Simulation summary

We ran GGA-PBEsol on Ca3BiPO8 (R3m) and found that its atomic volume is 13.6 Å³/atom.